Simulation summary

Task: estimate the r2SCAN+rVV10 result for Te1 Tl2 (space group P63/mmc).
Answer: shear modulus 10 GPa and Young's modulus E 25 GPa

Q: What does r2SCAN meta-GGA give for Cu4 S3 (space group P63/m)?
A: The shear modulus is 15 GPa and the Young's modulus E is 42 GPa.

Task: estimate the r2SCAN meta-GGA result for Mg2Zr3N5 (space group Cmmm).
Answer: shear modulus 160 GPa and Young's modulus E 386 GPa

Q: What does r2SCAN meta-GGA give for Mo1 Si1 Ta2 (space group P42/n)?
A: The shear modulus is 85 GPa and the Young's modulus E is 226 GPa.

Task: estimate the r2SCAN meta-GGA result for Cs1 Nb4 S4 Ta26 (space group P4/mmm).
Answer: shear modulus 42 GPa and Young's modulus E 113 GPa

Task: estimate the r2SCAN meta-GGA result for C1 Li25 N23 Zr12 (space group P1).
Answer: shear modulus 121 GPa and Young's modulus E 281 GPa

Task: estimate the r2SCAN meta-GGA result for Bi1 O3 Rh1 (space group R3c).
Answer: shear modulus 58 GPa and Young's modulus E 155 GPa

Task: estimate the r2SCAN meta-GGA result for Mo3 N12 Ti8 (space group C2/m).
Answer: shear modulus 178 GPa and Young's modulus E 438 GPa

Task: estimate the r2SCAN+rVV10 result for Bi2 O1 Sr4 (space group I4mm).
Answer: shear modulus 27 GPa and Young's modulus E 65 GPa

Task: estimate the r2SCAN meta-GGA result for Au2 Ba2 Pt1 (space group C2/m).
Answer: shear modulus 14 GPa and Young's modulus E 37 GPa

Q: What does r2SCAN meta-GGA give for Mn3 N4 (space group Pnma)?
A: The shear modulus is 100 GPa and the Young's modulus E is 257 GPa.

Q: What does r2SCAN meta-GGA give for Ge1 Hf2 Sb1 (space group Cmcm)?
A: The shear modulus is 53 GPa and the Young's modulus E is 136 GPa.

Task: estimate the r2SCAN meta-GGA result for Al1 Ba2 Nb1 O6 (space group P-3m1).
Answer: shear modulus 89 GPa and Young's modulus E 224 GPa

Q: What does r2SCAN+rVV10 give for As2 Cs2 Ni1 Ta1 (space group P-4m2)?
A: The shear modulus is 6 GPa and the Young's modulus E is 17 GPa.

Q: What does r2SCAN+rVV10 give for Na1 Sr2 Zn12 Zr4 (space group R3m)?
A: The shear modulus is 29 GPa and the Young's modulus E is 71 GPa.

Q: What does r2SCAN meta-GGA give for Mn2Co3Si (space group Cmmm)?
A: The shear modulus is 123 GPa and the Young's modulus E is 310 GPa.

Task: estimate the r2SCAN meta-GGA result for Fe1 Ni1 Pt1 (space group Cmcm).
Answer: shear modulus 81 GPa and Young's modulus E 216 GPa

Task: estimate the r2SCAN+U result for pyrochlore Y2V2O7.
Answer: shear modulus 97 GPa and Young's modulus E 253 GPa

Q: What does r2SCAN meta-GGA give for Al1 La1 Si2 (space group P-3m1)?
A: The shear modulus is 41 GPa and the Young's modulus E is 106 GPa.

Task: estimate the r2SCAN+U result for FeGaO3 (space group P21/m).
Answer: shear modulus 68 GPa and Young's modulus E 179 GPa

Task: estimate the r2SCAN meta-GGA result for B2 C1 Ti2 (space group R-3m).
Answer: shear modulus 236 GPa and Young's modulus E 542 GPa

Q: What does r2SCAN meta-GGA give for O6 Th2 Zr1 (space group P-3m1)?
A: The shear modulus is 95 GPa and the Young's modulus E is 248 GPa.

Task: estimate the r2SCAN+rVV10 result for Bi1 Eu1 Pb2 (space group P4/mmm).
Answer: shear modulus 16 GPa and Young's modulus E 43 GPa

Q: What does r2SCAN meta-GGA give for Al6 Co3 Sc1 Si2 (space group P6/mmm)?
A: The shear modulus is 56 GPa and the Young's modulus E is 147 GPa.

Q: What does r2SCAN meta-GGA give for Ba7 Cl2 O15 Ru4 (space group R-3m)?
A: The shear modulus is 29 GPa and the Young's modulus E is 75 GPa.

Q: What does r2SCAN meta-GGA give for C4 W2 Zr3 (space group P-3m1)?
A: The shear modulus is 169 GPa and the Young's modulus E is 419 GPa.

Task: estimate the DFT (PBEsol) result for Mo3 N4 (space group Pm-3m).
Answer: shear modulus 142 GPa and Young's modulus E 375 GPa

Task: estimate the r2SCAN meta-GGA result for Na1 O4 Ti1 V1 (space group Pnma).
Answer: shear modulus 79 GPa and Young's modulus E 201 GPa

Task: estimate the r2SCAN meta-GGA result for TiTa3Os4Ir4Zn3Al (space group P-43m).
Answer: shear modulus 138 GPa and Young's modulus E 354 GPa

Task: estimate the r2SCAN+rVV10 result for ordered Cd0.8Zn0.2O (space group I4/m).
Answer: shear modulus 58 GPa and Young's modulus E 154 GPa

Q: What does r2SCAN meta-GGA give for Ag1 As1 S1 (space group Pnma)?
A: The shear modulus is 13 GPa and the Young's modulus E is 36 GPa.

Task: estimate the r2SCAN meta-GGA result for Tm6MgS8 (space group Fm-3m).
Answer: shear modulus 59 GPa and Young's modulus E 147 GPa